First-principles data

* rhombohedral PtTi3Hf2 (space group R-3m): PET-OMAD-S (machine-learned potential) second-order elastic constant C44 56.33 GPa, Voigt-Reuss-Hill Poisson ratio ν_VRH 0.359, polycrystalline longitudinal elastic wave velocity vl 3.885 km/s, aggregate shear-wave velocity VS 1.824 km/s, Debye temperature derived from elastic moduli 234.7 K
* Cd2Hg2SeTe3 (space group P3m1): DFT-PBEsol second-order elastic constant C44 11.15 GPa, Voigt-Reuss-Hill Poisson ratio ν_VRH 0.360, polycrystalline longitudinal elastic wave velocity vl 2.970 km/s, aggregate shear-wave velocity VS 1.388 km/s, Debye temperature derived from elastic moduli 145.2 K
* tetragonal Al2LaSb (space group P4/mmm): MACE-MPA-0 (machine-learned potential) second-order elastic constant C44 29.30 GPa, Voigt-Reuss-Hill Poisson ratio ν_VRH 0.347, polycrystalline longitudinal elastic wave velocity vl 4.053 km/s, aggregate shear-wave velocity VS 1.960 km/s, Debye temperature derived from elastic moduli 225.9 K
* trigonal La2BaSe3 (space group P-3m1): PET-OMat-S (machine-learned potential) second-order elastic constant C44 43.03 GPa, Voigt-Reuss-Hill Poisson ratio ν_VRH 0.284, polycrystalline longitudinal elastic wave velocity vl 3.908 km/s, aggregate shear-wave velocity VS 2.144 km/s, Debye temperature derived from elastic moduli 226.7 K
* rhombohedral ZnHg2Cd2S5 (space group R3m): Stillinger-Weber (force field) second-order elastic constant C44 28.91 GPa, Voigt-Reuss-Hill Poisson ratio ν_VRH 0.301, polycrystalline longitudinal elastic wave velocity vl 4.424 km/s, aggregate shear-wave velocity VS 2.360 km/s, Debye temperature derived from elastic moduli 272.7 K
* Zr8Ni3Ge (space group P422): PET-OMat-S (machine-learned potential) second-order elastic constant C44 36.62 GPa, Voigt-Reuss-Hill Poisson ratio ν_VRH 0.390, polycrystalline longitudinal elastic wave velocity vl 4.542 km/s, aggregate shear-wave velocity VS 1.926 km/s, Debye temperature derived from elastic moduli 243.6 K
* tetragonal Zn2RhY3 (space group P4/mmm): MACE-MPA-0 (machine-learned potential) second-order elastic constant C44 33.28 GPa, Voigt-Reuss-Hill Poisson ratio ν_VRH 0.297, polycrystalline longitudinal elastic wave velocity vl 4.220 km/s, aggregate shear-wave velocity VS 2.269 km/s, Debye temperature derived from elastic moduli 269.3 K
* tetragonal Be2GePbP4 (space group I-4): MACE-MPA-0 (machine-learned potential) second-order elastic constant C44 44.76 GPa, Voigt-Reuss-Hill Poisson ratio ν_VRH 0.301, polycrystalline longitudinal elastic wave velocity vl 5.061 km/s, aggregate shear-wave velocity VS 2.698 km/s, Debye temperature derived from elastic moduli 333.9 K
* cubic Ni4PdPt (space group F-43m): DFT-PBEsol second-order elastic constant C44 95.09 GPa, largest on-site spin moment 0.693 μB, Voigt-Reuss-Hill Poisson ratio ν_VRH 0.336, polycrystalline longitudinal elastic wave velocity vl 5.233 km/s, aggregate shear-wave velocity VS 2.599 km/s, Debye temperature derived from elastic moduli 380.2 K
* tetragonal NiPt2CoFe2 (space group P4mm): MACE-MPA-0 (machine-learned potential) second-order elastic constant C44 122.7 GPa, Voigt-Reuss-Hill Poisson ratio ν_VRH 0.306, polycrystalline longitudinal elastic wave velocity vl 5.141 km/s, aggregate shear-wave velocity VS 2.717 km/s, Debye temperature derived from elastic moduli 382.7 K
* rhombohedral Sr2AsBr (space group R-3m): PET-OMAD-S (machine-learned potential) second-order elastic constant C44 17.28 GPa, Voigt-Reuss-Hill Poisson ratio ν_VRH 0.240, polycrystalline longitudinal elastic wave velocity vl 3.485 km/s, aggregate shear-wave velocity VS 2.039 km/s, Debye temperature derived from elastic moduli 212.2 K
* chalcopyrite SnMgP2: DFT-r2SCAN second-order elastic constant C44 41.99 GPa, maximum zone-centre phonon frequency ω_max of the modelled cell 365.8 cm^-1, Voigt-Reuss-Hill Poisson ratio ν_VRH 0.297, polycrystalline longitudinal elastic wave velocity vl 5.500 km/s, aggregate shear-wave velocity VS 2.958 km/s, Debye temperature derived from elastic moduli 336.5 K
* In4PAsBi2 (space group P-42m): PET-OMAD-S (machine-learned potential) second-order elastic constant C44 22.55 GPa, Voigt-Reuss-Hill Poisson ratio ν_VRH 0.329, polycrystalline longitudinal elastic wave velocity vl 3.266 km/s, aggregate shear-wave velocity VS 1.650 km/s, Debye temperature derived from elastic moduli 173.5 K
* tetragonal BSi2P (space group I-42d): DFT-PBEsol second-order elastic constant C44 115.4 GPa, Voigt-Reuss-Hill Poisson ratio ν_VRH 0.191, empirical-model Hv 14.52 GPa, polycrystalline longitudinal elastic wave velocity vl 9.670 km/s, aggregate shear-wave velocity VS 5.975 km/s, Debye temperature derived from elastic moduli 793.9 K
* rhombohedral NiCoIn2Sb2 (space group R3m): PET-OMat-S (machine-learned potential) second-order elastic constant C44 42.21 GPa, Voigt-Reuss-Hill Poisson ratio ν_VRH 0.313, polycrystalline longitudinal elastic wave velocity vl 4.100 km/s, aggregate shear-wave velocity VS 2.140 km/s, Debye temperature derived from elastic moduli 261.8 K
* tetragonal SnGa2HgAs4 (space group I-42m): PET-MAD-S 1.6 (machine-learned potential) second-order elastic constant C44 41.30 GPa, Voigt-Reuss-Hill Poisson ratio ν_VRH 0.279, polycrystalline longitudinal elastic wave velocity vl 4.025 km/s, aggregate shear-wave velocity VS 2.227 km/s, Debye temperature derived from elastic moduli 250.7 K
* rhombohedral Sc2Si3Ge (space group R-3m): MACE-MPA-0 (machine-learned potential) (remark: doubtful: the cell is unstable against strain in DFT) second-order elastic constant C44 26.76 GPa, Voigt-Reuss-Hill Poisson ratio ν_VRH 0.346, polycrystalline longitudinal elastic wave velocity vl 5.345 km/s, aggregate shear-wave velocity VS 2.595 km/s, Debye temperature derived from elastic moduli 335.3 K
* tetragonal B2CS (space group I-42d): SevenNet-l3i5 (machine-learned potential) second-order elastic constant C44 186.6 GPa, Voigt-Reuss-Hill Poisson ratio ν_VRH 0.220, polycrystalline longitudinal elastic wave velocity vl 11.19 km/s, aggregate shear-wave velocity VS 6.709 km/s, Debye temperature derived from elastic moduli 1062 K
* LaMn2AlGaC (space group P4mm): SevenNet-0 (machine-learned potential) second-order elastic constant C44 57.56 GPa, Voigt-Reuss-Hill Poisson ratio ν_VRH 0.327, polycrystalline longitudinal elastic wave velocity vl 5.382 km/s, aggregate shear-wave velocity VS 2.728 km/s, Debye temperature derived from elastic moduli 368.1 K
* tetragonal AgCaSr2 (space group P4mm): SevenNet-0 (machine-learned potential) second-order elastic constant C44 7.89 GPa, Voigt-Reuss-Hill Poisson ratio ν_VRH 0.314, polycrystalline longitudinal elastic wave velocity vl 3.019 km/s, aggregate shear-wave velocity VS 1.574 km/s, Debye temperature derived from elastic moduli 154.5 K
* tetragonal AlIr2ZrCa (space group I-4m2): PET-OMat-S (machine-learned potential) second-order elastic constant C44 27.48 GPa, Voigt-Reuss-Hill Poisson ratio ν_VRH 0.368, polycrystalline longitudinal elastic wave velocity vl 4.304 km/s, aggregate shear-wave velocity VS 1.967 km/s, Debye temperature derived from elastic moduli 241.2 K
* CaCu2Al (space group R-3m): PET-OMAD-S (machine-learned potential) second-order elastic constant C44 14.57 GPa, Voigt-Reuss-Hill Poisson ratio ν_VRH 0.269, polycrystalline longitudinal elastic wave velocity vl 4.712 km/s, aggregate shear-wave velocity VS 2.651 km/s, Debye temperature derived from elastic moduli 329.9 K
* rhombohedral AlIn3S6 (space group R3): MACE-MPA-0 (machine-learned potential) second-order elastic constant C44 20.20 GPa, Voigt-Reuss-Hill Poisson ratio ν_VRH 0.351, polycrystalline longitudinal elastic wave velocity vl 5.047 km/s, aggregate shear-wave velocity VS 2.418 km/s, Debye temperature derived from elastic moduli 292.0 K
* trigonal In2Ti6O (space group P-3m1): HISS (remark: doubtful: the cell is unstable against strain in DFT) second-order elastic constant C44 74.80 GPa, Voigt-Reuss-Hill Poisson ratio ν_VRH 0.255, polycrystalline longitudinal elastic wave velocity vl 6.394 km/s, aggregate shear-wave velocity VS 3.670 km/s, Debye temperature derived from elastic moduli 483.5 K